Simulation summary

## an O vacancy with added NH near the interface of amorphous HfO2 on monolayer WSe2, 2.0 Å into the amorphous HfO2 from interface 1
HSE06+D3(BJ) results
remark: one site in one model; shallow levels aren't counted
charge state stable throughout the bandgap of single-layer WSe2: 0.00 e